Formula & Symmetry & Case & Method & Remark & Result \\
\hline
SnZn$_{2}$SiAs$_{4}$ & I$\bar{4}$ & Sn vacancy, growth conditions giving the lowest defect formation energy & r²SCAN with HSE06 band edges & further charges may be stable & formation energy with Fermi level at valence band top (charge +2) 1.51 eV; formation energy with Fermi level at valence band top (charge +1) 1.83 eV; formation energy with Fermi level at valence band top (charge 0) 2.28 eV; formation energy with Fermi level at valence band top (charge -1) 3.66 eV; formation energy with Fermi level at valence band top (charge -2) 4.48 eV; formation energy with Fermi level at valence band top (charge -3) 5.28 eV \\
ZnCdMg$_{14}$O$_{16}$(001) & Pmmm & terminated by Mg$_{4}$O$_{4}$ over Mg$_{4}$O$_{4}$ and Mg$_{4}$O$_{4}$, from the bulk band edges & DFT-HSE06 & - & ionization energy 4.71 eV \\
K6Na3AlSb4 & P63/mmc & (10-10) surface, ending in 2 Sb over 2 K & r²SCAN+rVV10 & - & outer atoms move out from slab middle (Sb) -0.19 Å \\
Ga$_{2}$Si$_{2}$O$_{7}$ & P2$_{1}$/c & Mg on the Ga site & r²SCAN with HSE06 band edges & - & unpaired electrons (charge +1) 0.00; unpaired electrons (charge 0) 1; unpaired electrons (charge -1) 0.00 \\
Ru$_{3}$HfBa$_{4}$O$_{12}$(01$\bar{1}$2) & R$\bar{3}$m & terminated by BaO over BaO$_{2}$, from the bulk band edges & DFT-r2SCAN & - & electron affinity 2.79 eV \\
Y$_{6}$TeO$_{12}$(11$\bar{2}$0) & R$\bar{3}$ & terminated by Y over O, from the bulk band edges & DFT-r2SCAN & - & electron affinity 0.90 eV \\
AlCu$_{2}$BSe$_{4}$ & I$\bar{4}$ & vanadium on the Cu site, Wyckoff position 2a (0, 0, 0) & r²SCAN with HSE06 band edges & - & transition level above valence band (-1/-2) 2.33 eV; transition level below conduction band (-1/-2) 0.30 eV \\
tetragonal barium titanate & P4mm & Al on the Ti site & r²SCAN with HSE06 band edges & By its imaginary polar vibration the perfect crystal would distort at 0 K, and these numbers are for the undistorted form & zero phonon line (electron capture at charge 0) 2.74 eV; relaxation energy (electron capture at charge 0) 0.93 eV; mean phonon energy (electron capture at charge 0) 54 meV; lower bound on the Huang Rhys factor (electron capture at charge 0) 17.2; classical barrier to nonradiative capture (electron capture at charge 0) 0.88 eV; emission peak if radiative (electron capture at charge 0) 1.81 eV \\
ScTaO$_{4}$ (scandium tantalate) & Pnc2 & O vacancy, 4c site (0.19, 0.21, 0.29) & r²SCAN with HSE06 band edges & further charges may be stable & zero phonon line (hole capture at charge +1) 3.63 eV; relaxation energy (hole capture at charge +1) 1.03 eV; mean phonon energy (hole capture at charge +1) 60 meV; lower bound on the Huang Rhys factor (hole capture at charge +1) 17.0; classical barrier to nonradiative capture (hole capture at charge +1) 1.64 eV; emission peak if radiative (hole capture at charge +1) 2.60 eV \\
GaN (gallium nitride) & - & defect pair of As on the N site and a N interstitial & DFT-r2SCAN & As_N–N_i(+3) has rearranged away from the named sites & metastable transition level above valence band (+3/+2) 0.83 eV \\
CuYSe$_{2}$(001) & C2/m & terminated by Se over Y, from the bulk band edges & DFT-HSE06 & - & electron affinity 3.11 eV \\
Ru$_{2}$DySiC(001) & Cmcm & terminated by a half-occupied layer of DySi over Ru & DFT-r2SCAN & - & work function 3.34 eV \\
CoSc$_{2}$(101) & I4/mcm & terminated by Sc over Co & DFT-r2SCAN & - & surface energy 1.45 J/m2 \\
Zn$_{2}$HgMgSe$_{4}$(110) & I$\bar{4}$2m & terminated by MgHgSe$_{2}$ over Zn$_{2}$Se$_{2}$, from the bulk band edges & DFT-HSE06 & - & ionization energy 6.23 eV \\
YGe$_{3}$(010) & Cmcm & terminated by Y over Ge and, on the other side, terminated by 2 Ge over 2 Ge & DFT-r2SCAN & - & mean surface energy 1.18 J/m²; mean tensile surface stress averaged over directions 0.4 N/m \\
ZnP$_{2}$S$_{6}$ & C2/c & Zn interstitial & r²SCAN with HSE06 band edges & further charges may be stable & emission width at 300 K (electron capture at charge +1) 0.48 eV \\